SnSi13 in R3 / r2SCAN / hole mass (harmonic mean over directions): 0.215 m_e / shear modulus (Hill average): 63.94 GPa / Young's modulus (Hill average): 155.5 GPa / elastic constant C11: 183.7 GPa / elastic constant C12: 49.23 GPa
W$_4$Se$_5$Te$_3$ in Cm / PBE+D3(BJ) (remark: doubtful) / electron effective mass: 0.42 electron masses
SnC$_7$ in P$\bar{4}$3m / LAK (remark: without LO-TO splitting) / highest zone-center phonon: 1196 cm⁻¹
MnP-type NiSi in Pnma, uniaxial ε_[001] = +2.4%, ε$_⊥$ = 0 / PBE / lowest optical phonon at the zone centre (negative if imaginary): 142.2 cm⁻¹
BiSbTe$_3$, freestanding sheet / WC (remark: doubtful) / electron affinity: 3.87 eV
GaAlP2 in P-4m2 / r²SCAN+D3(BJ) / bulk modulus: 93 GPa
HfWTi2O8 in Cmmm / HSE06 / theoretical band gap: 0.00 eV
RuCoAl$_2$ in I4/mmm, uniaxial ε_[100] = +2%, ε$_⊥$ = 0 / PBEsol (remark: doubtful) / density of states within about 0.2 eV of the Fermi level: 0.524 states/eV per atom